Crystal, Symmetry, System, Theory, Remark, Result
borosilicate glass with four B to 15 Si (modelled as Si30B8O72), -, "reaction Si-O + NH3 → Si-NH2 + H-O of one molecule with one Si-O bond, at one 1.61 Å bond picked as typical, with the attacked Si bonded to 4 O, and the leaving O to 2 Si at an angle of 153° to the bond", r²SCAN+rVV10, this method missed its lab check on reaction energies; the glass is a bond-switching model, reaction energy relative to the gas-phase molecule and the pristine glass (negative = exothermic) 0.87 eV
α-cristobalite SiO2(101) terminated by 4.9 non-geminal single silanol groups per nm², -, "reaction O-VCl3* + H2O → O-VCl2(OH)* + HCl (co-reactant's ligand exchange; following O-H* + VCl4 → O-VCl3* + HCl; the grafted V is bonded to one O and one OH of the surface), slab model with a 1.63 nm² lateral cell", transition-state theory on HSE06-D3(BJ)//r²SCAN+rVV10, r2SCAN+rVV10 missed its lab check on barriers; the products lie above the transition state, "common logarithm of the barrier-crossing frequency per free site, in s⁻¹, from the gas at 1 Torr and 200 °C 4.8; common logarithm of the barrier-crossing frequency per free site, in s⁻¹, from the gas at 1 Torr and 300 °C 4.2; common logarithm of the barrier-crossing frequency per free site, in s⁻¹, from the gas at 1 Torr and 400 °C 3.9; log k (base 10, s⁻¹) referenced to the adsorbed state, T = 100 °C 3.5; log k (base 10, s⁻¹) referenced to the adsorbed state, T = 200 °C 5.3; log k (base 10, s⁻¹) referenced to the adsorbed state, T = 300 °C 6.6"
boron nitride (BN), "P6_3mc, no. 186", "wurtzite-type, stretched along [2-1-10] with transverse and shear stresses relaxed to zero", r2SCAN, -, tensile Cauchy stress σ at a strain of 1% 9.21 GPa; tensile Cauchy stress σ at a strain of 2.5% 21.9 GPa; tensile Cauchy stress σ at a strain of 5% 40.3 GPa; tensile Cauchy stress σ at a strain of 7.5% 55.5 GPa; tensile Cauchy stress σ at a strain of 10% 67.7 GPa; tensile Cauchy stress σ at a strain of 12.5% 77.3 GPa
a-HfO2 on a-InGaZn4O7, -, In atom (bonded to 4 O at 2.02 to 2.11 Å; 2.4 Å from the defect's centre; 3.8 Å into the amorphous InGaZn4O7 from the interface) at an O vacancy (charge +2; 5.5 Å into the amorphous InGaZn4O7 from the interface) in a stack, HSE06 ΔSCF, atoms' shifts narrowly missed their lab check; one small model of the interface; includes a wider rearrangement of the stack, ΔEB(In 3d) referenced to the average line position inside the a-InGaZn4O7 layer without the defect 0.68 eV
bare RuAl(110), -, "ordered monolayer of the amine C6H7N (R-NH2 → RNH2*, R = phenyl), 3.99 molecules per nm², 2 per cell", rev-vdW-DF2, r2SCAN+rVV10's magnetism here may be an artefact, mean count of surface attachment bonds 2 per molecule; mean bond length between adsorbate N and surface Ru 2.27 Å; mean bond length between adsorbate C and surface Ru 2.30 Å
interstitial hydrogen near the Si3N4/Si(111) heterointerface, -, "amorphous Si3N4 layer, 0.1 Å away from interface 2, bonded to 1 nitrogen when the charge is +1 and to 1 silicon when it is -1", TASK, one site in one model; the same calculation in HSE06 missed its lab check, +1/0 CTL with respect to the VBM of Si 0.25 eV; 0/-1 CTL with respect to the VBM of Si 0.38 eV
gallium(III) phosphide (GaP), -, "phosphorus-on-gallium antisite (PGa), charge +1, spin 1/2, about C3v symmetry, nucleus: P with 1 P at 2.25 Å and 3 Ga at 2.39 to 2.43 Å, 3.92 Å from the atom with the most spin, mean of 3 alike", r²SCAN on HSE06 geometries, -, spin density integrated over the atom's Voronoi cell 0.062 electrons
"amorphous mixed oxide of indium, gallium and zinc in the atomic proportions 1:4:1", -, "O atom (bonded to 3 Ga; 3.41 Å from the defect) at an O vacancy holding one H (charge +1; as H on metal; the missing O was bonded to 2 Ga and 1 Zn; nearest metals Zn at 1.6 Å, Ga at 1.7 Å, Ga at 3.1 Å, Ga at 3.1 Å and Ga at 3.3 Å)", HSE06 on r²SCAN geometries, such values missed their lab check; a learned potential made the glass, ¹⁷O quadrupole coupling constant (C_Q) 5.68 MHz
ZnTe, F-43m, Bi on Te's site, DD-RSH-CAM, this method missed its lab check, highest stable charge state 1 e; lowest thermodynamically stable charge state -1 e
diamond (carbon), -, "mercury substitutional (HgC), charge -1, spin 1/2, about C3v symmetry, nucleus: C with 4 C at 1.49 to 1.57 Å, 1.49 Å from the atom with the most spin, mean of 3 alike", HSE06, -, A_iso(¹³C) -19.8 MHz; anisotropic ¹³C HFC A_aniso (A∥ = A_iso + 2A_aniso) -0.78 MHz; spin density integrated over the atom's Voronoi cell -0.003 electrons; spin-up minus spin-down s occupation in the atom's PAW sphere -0.003 electrons; PAW-sphere p spin population of the atom -0.011 electrons
Bi1 Sb1 Te3, "P2/m, no. 10", "magnesium atom occupying an antimony lattice site (MgSb), alloy with an ordered atomic arrangement", r²SCAN+rVV10 with HSE06 band edges, this method missed its lab check, highest stable charge state 0.00 e; lowest thermodynamically stable charge state -1 e
amorphous In-Zn oxide (In:Zn = 5:1), -, "O atom (bonded to 4 In; 3.00 Å from the defect) at an O vacancy (charge 0; the missing O was bonded to 2 In and 1 Zn; nearest metals In at 1.2 Å, In at 2.1 Å, Zn at 2.2 Å, Zn at 3.1 Å and In at 3.4 Å)", r2SCAN, such values missed their lab check; a learned potential made the glass, ¹⁷O quadrupole coupling constant (C_Q) 2.05 MHz; η (EFG) 0.73
α-Al2O3, R-3c, "C on Al's site next to Cl on O's site, charge +1, spin 1/2, about C1 symmetry, nucleus: Al with 6 O at 1.85 to 2.17 Å, 2.8 Å from the atom with the most spin", DD-PBE0 on HSE06 geometries, -, ²⁷Al quadrupolar coupling constant 6.85 MHz; spin density integrated over the atom's Voronoi cell 0.003 electrons
the reaction AlH2F* → AlH2* + F* on Al-terminated NiAl(100), -, -, optB88-vdW//rev-vdW-DF2, this method puts whole depositions too far uphill, reaction energy for separately adsorbed reactants and products -0.15 eV
adsorbate-free Cu(100), -, "C atom (bonded to 3 H and Si; one of 2 alike) of intact adsorbed SiMe2(NMe2)2, surface concentration Γ = 0.99 nm⁻²", RPBE ΔSCF on r²SCAN+rVV10 geometries, not checked against measurements; the hole is probably overscreened in this small cell, work-function-corrected C 1s BE shift (adsorbate-free surface Φ added) relative to C bonded to 3 H and Si in gas-phase Me2Si(NMe2)2 -0.32 eV
argutite (germanium oxide), -, "iron atom occupying a germanium lattice site (FeGe), charge 0, spin 1, about D2h symmetry, nucleus: O with 3 Ge at 1.87 to 1.91 Å, 3.45 Å from the atom with the most spin, mean of 4 alike", HSE06, -, ¹⁷O HFC principal value Aii (lowest in magnitude) -0.52 MHz; ¹⁷O principal hyperfine coupling constant (middle by magnitude) -0.75 MHz; ¹⁷O HFC principal value Aii (greatest in magnitude) -1.77 MHz; core-polarisation term of the isotropic ¹⁷O HFCC 0.07 MHz